Simulation summary

| Compound | Symmetry | System | Method | Result |
|---|---|---|---|---|
| LaAu4Ag | F-43m | - | DFT (LDA) | density of states within about 0.4 eV of the Fermi energy 0.510 states/eV per atom |
| copper aluminum gallium sulfide (Cu2AlGaS4) | P2221 | superlattice period 2 + 2 | BEEF-vdW | median optical excitation energy 5.484 eV |